Simulation summary

rhombohedral HgMgSeTe (R3m), indium atom occupying a mercury lattice site (In(Hg)), doped with 25% indium by PBEsol -> lattice constant a 4.437 Å, lattice constant c 21.81 Å, mean distance from the doped site to its 4 nearest neighbours 2.798 Å, change in volume per atom 1.697 %
tetragonal HfTiCu₂Ge₂ (100) (I4mm), 7.4 Å thick by RPBE -> work function 4.16 eV